Task: estimate the DFT (LDA) result for tetragonal VAlN2 in P-4m2, no. 115.
Answer: net magnetic moment 0.30 μB per atom